## CaEuNCl [R3m, rhombohedral], 151Eu Mössbauer spectrum
r2SCAN results
Eu isomer shift δ (vs. EuF₃): -8.1 mm/s
Eu Mössbauer quadrupole coupling constant e²qQ: 4.73 mm/s
EFG tensor eigenvalue Vzz for Eu: 3.76 ×10²¹ V/m²
europium electric field gradient (EFG) asymmetry parameter: 0.00